Calculated properties

## organosilicate glass (SiCOH) in porous form (methyl:Si = 2:3, cell formula Si27C18O45H54), reaction Si-CH3 + H2S → Si-SH + CH4 of one molecule with one Si-CH3 bond, one typical bond, r = 1.84 Å, θ(Si–C–X) = 110°/111°/111°, nearest neighbors of attacked Si: 3 O and 1 C, of leaving C: 3 H and 1 Si
r2SCAN+rVV10 results
remark: not checked against measurements; the glass is a bond-switching model
energy of the molecule beside the bond before it reacts (relative to the free gas and the empty glass): -0.36 eV

## the reaction N2H4* + F* → NH2NH* + HF* on Hf/N-terminated HfN(100)
RPBE//rev-vdW-DF2 results
remark: freeing the products takes more than this barrier; a lower minimum lies just before the saddle; probably too high; no saddle, and the path may rise further; a reactant or product has no intact minimum
energy of the proposed path's top above the separately adsorbed reactants: 1.43 eV

## beta-Ga2O3 in C2/m, barium-for-gallium substitution, tetrahedral Ga position, defect charge -1, defect conc. 1E20/cm³, carrier–phonon scattering omitted, directional avg.
r2SCAN + T-matrix and Boltzmann transport results
remark: this method missed its lab check on dopants that give free carriers; the defect's scattering is probably a little low
lattice thermal conductivity at 200 K: 15.1 W/(m K)
lattice thermal conductivity at 400 K: 8.77 W/(m K)
lattice thermal conductivity at 600 K: 6.36 W/(m K)

## zinc-blende CdS in F-43m, lead-for-cadmium substitution
HSE06 hybrid DFT results
emission width at 300 K (electron capture at charge +1): 0.41 eV

## Ca on Ga's site with added H near the interface of Al2O3 on GaN(0001), 3.3 Å from the Al2O3/Ga-face GaN(0001) interface (interface 1), on the GaN side
r2SCAN meta-GGA results
remark: one site in one model; its depth differs with its charge; not checked against measurements
passivation reaction energy (negative if exothermic) exchanging atoms with H2 molecules (Fermi level at mid-gap of GaN): -0.67 eV

## product complex of the gas-phase protolysis Ni(CH2CHCH2)Cp + HN(CH3)2 → Ni(N(CH3)2)Cp + CH3CHCH2, multiplicity = 1
ωB97M-V//ωB97X-D3(BJ) results
remark: not checked against measurements
enthalpy at 298 K relative to the separated reactants: 16.9 kJ/mol

## baddeleyite-type HfO2, vanadium-for-hafnium substitution, charge +2, spin 1/2, about C1 symmetry, nucleus: V with 6 O at 1.73 to 2.25 Å, part of the defect, 2.85 Å from the atom with the most spin
r2SCAN on HSE06 geometries results
remark: not checked against measurements; a lower, rearranged state exists
quadrupole coupling eQVzz/h of ⁵¹V: -3.03 MHz

## thermal ALD of Ni on Ni(111) from Ni(Me-amd)2, then O2, then H2, doses: 10 Pa for 2 s then 100 Pa for 10 s then 100 Pa for 10 s, with 5 s purges, Me-amd: N,N'-dimethylacetamidinate
a mean-field microkinetic model on rev-vdW-DF2 (worse than guessing on published processes) results
remark: this model missed its lab check; may miss an oxide, with no Hubbard U; the model has no sink for the precursor's carbon, so any that stays limits growth; no growth of Ni, with solid C favoured; that may be false, as this functional puts deposition too far uphill
net Ni growth per cycle (100 °C): 0.10 atoms/nm²

## MoSi2 in I4/mmm, Y migration by the vacancy mechanism, on Mo's site, paired with a vacancy of Mo, rich limits set by the pure elements or spontaneous vacancies, ignoring other compounds
r2SCAN meta-GGA results
remark: this method missed its lab check; may not be converged with the cell's size; an upper bound; diffusion in real samples may be far faster
activation energy of diffusion with equilibrium vacancies (Mo-rich): 9.06 eV
activation energy of diffusion with equilibrium vacancies (Si-rich): 7.65 eV

## the reaction Si2Cl6* → 2 SiCl3* on Si-terminated C54-TiSi2(111) precovered with 8.8 Si per nm², 1.36 nm² cell
optB88-vdW//rev-vdW-DF2 results
remark: the same calculation in rev-vdW-DF2 missed its lab check on clean surfaces' barriers; DFT didn't follow the whole path; the clean surface's value is doubtful
energy of the transition state less that on the clean surface, both relative to the gas: 0.13 eV

## interstitial oxygen near the interface between amorphous HfO2 and the underlying amorphous InGa3Zn2O8, interface 2, 0.1 Å into a-HfO2, bonds to 1 Hf + 2 O (q = +2) and to 2 Hf + 1 In (q = -2)
r2SCAN meta-GGA results
remark: one site in one model; shallow levels aren't counted
stable charge with the Fermi level at the VBM of amorphous InGa3Zn2O8: 0.00 e
stable charge with the Fermi level at the CBM of amorphous InGa3Zn2O8: -2 e

## gas-phase ligand exchange Ta((CH3)3CN)(N(CH3)2)3 + SiH2Cl2 → TaH((CH3)3CN)(N(CH3)2)2 + SiHCl2N(CH3)2
r2SCAN-D4//ωB97X-D3(BJ) results
remark: not checked against measurements
activation enthalpy at 298 K (from separated reactants, singlet path): 25.2 kJ/mol

## NH3* + Cl* → NH2* + HCl* reaction on η2-phase CuAl(001) (Al/Cu-terminated, b < c < a)
r2SCAN+rVV10//rev-vdW-DF2 results
remark: not checked against measurements
reaction energy (each species adsorbed separately): 1.49 eV

## single interstitial Mg atom in a-Ta75Si25, initial guess: largest voids, structure relaxed, mean across sites
PBEsol on r2SCAN geometries results
remark: not checked against measurements; a learned potential made the glass
solution energy (against bulk Mg): 2.44 eV

## prereaction complex for the ligand exchange Si(OCH3)4(g) + AlCl3(g) → SiCl(OCH3)3(g) + Al(CH3O)Cl2(g), multiplicity = 1
ωB97M-V//ωB97X-D3(BJ) results
remark: not checked against measurements
enthalpy at 298 K relative to the separated reactants: -136.8 kJ/mol

## 4H-SiC (P63mc) with Se on 6.25% of the Si sites (3.0×10²¹ cm⁻³), periodic array of neutral dopants, site beside 4 C (quasi-cubic), at the undoped r2SCAN lattice, site symmetry m, no spin-orbit coupling
r2SCAN meta-GGA results
remark: not checked against measurements; another form is close in energy, and other methods may prefer it; one dopant per cell can't show mixed charge states
number of free carriers per dopant in the host's bands: 0.00